{"formula": "AlAsIn4P4", "sg": "I-4m2", "case": "(100) surface plane, 6.2 Å film", "xc": "DFT-PBEsol", "IP [eV]": 5.08}
{"formula": "Ni2PtF8 (nickel platinum fluoride)", "sg": "C2/m", "case": "(001) surface plane, 8.3 Å film", "xc": "hybrid DFT (HSE06)", "remark": "not the ground state", "IP [eV]": 9.03}